Calculated properties

Q: What does r²SCAN+rVV10 give for the etch reaction Cu(s) + Htfac(g) → Cu(tfac)(g) + 0.5 H2(g) (tfac = trifluoroacetylacetonate) of bulk-phase Cu in Fm-3m?
A: The overall reaction energy, normalized per atom removed is 2.47 eV.

Task: estimate the rev-vdW-DF2//r²SCAN+rVV10 result for the etch reaction AlF3(s) + 2 CH3CN(g) → AlF3(CH3CN)2(g) of AlF3 in its bulk form in R-3c (remark: only r2SCAN+rVV10 has a lab check's verdict).
Answer: overall reaction energy, normalized per atom removed 1.10 eV

Q: What does rev-vdW-DF2//r²SCAN+rVV10 give for the etch reaction Co(s) + 3 PF3(g) → Co(PF3)3(g) of bulk-phase Co in P63/mmc (remark: only r2SCAN+rVV10 has a lab check's verdict)?
A: The overall reaction energy, normalized per atom removed is 0.60 eV.

Task: estimate the ωB97M-V//r²SCAN+rVV10 result for the reaction Hf* + 4 Cl* + 2 NMe3(g) → Hf vacancy + HfCl4(NMe3)2(g) at a top Hf atom (originally bonded to 4 O and 3 Cl) on m-HfO2(-111) chlorinated to 9.2 Cl per nm² (1.31 nm² cell) (remark: not checked against measurements; includes the strain of a crowded layer; may include a rearrangement of the surface).
Answer: overall reaction energy, normalized per atom removed -0.32 eV

Task: estimate the RPBE//r²SCAN+rVV10 result for the reaction Zr* + 4 F* + 2 Hhfac(g) → Zr vacancy + ZrF2(hfac)2(g) + 2 HF(g) at a top Zr atom (originally bonded to 6 F) on amorphous ZrF4 (1.39 nm² cell) (remark: r2SCAN+rVV10 missed its lab check on which materials etch; one site of one small amorphous model).
Answer: overall reaction energy, normalized per atom removed 1.76 eV

Q: What does r²SCAN+rVV10 give for the reaction Al* + 3 F* + HBr(g) → Al vacancy + AlF2Br(g) + HF(g) at a top Al atom (originally bonded to 3 O and 3 F) on fluorinated α-Al2O3(0001), with 15.3 F per nm² (1.37 nm² cell) (remark: this method missed its lab check on which materials etch)?
A: The overall reaction energy, normalized per atom removed is 5.07 eV.

Q: What does rev-vdW-DF2//r²SCAN+rVV10 give for the reaction In* + 3 F* + 2 HI(g) → In vacancy + InFI2(g) + 2 HF(g) at a top In atom (originally bonded to 6 F) on InF3(01-12) (1.17 nm² cell) (remark: r2SCAN+rVV10 missed its lab check on which materials etch)?
A: The overall reaction energy, normalized per atom removed is 2.37 eV.

Task: estimate the RPBE//r²SCAN+rVV10 result for the reaction Co* + 2 Cl* + TMEDA(g) → Co vacancy + CoCl2(TMEDA)(g) (TMEDA = tetramethylethylenediamine) at a top Co atom (originally bonded to 5 Cl) on CoCl2(10-14) (1.49 nm² cell) (remark: not checked against measurements).
Answer: overall reaction energy, normalized per atom removed -0.54 eV